Computed values

SrB2F8 [C2/m] | DFT (LDA) | computed widest gap near the Fermi level: 7.968 eV | computed gap between filled and empty levels: 7.968 eV
CrPS3Te, sheet | DFT-r2SCAN | computed widest gap near the Fermi level: 0.829 eV | computed gap between filled and empty levels: 0.829 eV
BiTeO4 [Cc, #9] | HISS+SOC | computed widest gap near the Fermi level: 4.235 eV | computed gap between filled and empty levels: 4.235 eV
Y2TeSe [R3m, #160] | r²SCAN+D3(BJ)+SOC (remark: doubtful) | density of states within about 0.4 eV of the Fermi level: 0.339 states/eV per atom